According to MACE-MPA-0 (machine-learned potential), WAsBr (P6̄m2) (remark: doubtful: it includes the strain energy of another functional's geometry) has a relative energy E_rel (reference: P63mc ordering) of 16.17 meV atom⁻¹. At the DFT-LDA level, WSSe (P6̄m2) (P6̄m2 configuration, 35% heteroatomic pairs) (remark: doubtful: it includes the strain energy of another functional's geometry) shows a relative energy E_rel (reference: P63mc ordering) of 5.957 meV atom⁻¹. According to revPBE, TaGeC₂ (P3m1) (P3m1 configuration, 38% heteroatomic pairs) (remark: doubtful: it includes the strain energy of another functional's geometry) has a relative energy E_rel (reference: P63mc ordering) of -39.35 meV atom⁻¹. According to Stillinger-Weber (force field), Zn₂SSe (P3m1) (P3m1 configuration, 25% heteroatomic pairs) has a relative energy E_rel (reference: P63mc ordering) of -2.197 meV atom⁻¹. At the DFT (r2SCAN) level, TiCrAlC (P3̄m1) (P3m1 configuration, 17% heteroatomic pairs) (remark: doubtful: it includes the strain energy of another functional's geometry) shows a relative energy E_rel (reference: P63mc ordering) of 29.12 meV atom⁻¹. According to DFT (PBE), ZrSiC₂ (P3m1) (P3m1 configuration, 12% heteroatomic pairs) (remark: doubtful: it includes the strain energy of another functional's geometry) has a relative energy E_rel (reference: P63mc ordering) of -92.98 meV atom⁻¹. At the GFN1-xTB (tight binding) level, In3PAs2 (P3m1) (P3m1 order with 33% unlike pairs) shows a relative energy E_rel (reference: P63mc ordering) of -0.510 meV atom⁻¹. According to SCAN, Ga₂AlN₃ (P3m1) (P3m1 configuration, 33% heteroatomic pairs) (remark: doubtful: it includes the strain energy of another functional's geometry) has a relative energy E_rel (reference: P63mc ordering) of -0.124 meV atom⁻¹. At the PET-OMat-S+D3(BJ) (machine-learned potential) level, WSeTe (P6̄m2) shows a relative energy E_rel (reference: P63mc ordering) of 0.379 meV atom⁻¹. According to SevenNet-0 (machine-learned potential), TaSiC₂ (P3m1) (P3m1 configuration, 12% heteroatomic pairs) has a relative energy E_rel (reference: P63mc ordering) of -44.80 meV atom⁻¹. According to rev-vdW-DF2, WSiC₂ (P3m1) (P3m1 configuration, 12% heteroatomic pairs) (remark: doubtful: it includes the strain energy of another functional's geometry) has a relative energy E_rel (reference: P63mc ordering) of -138.2 meV atom⁻¹.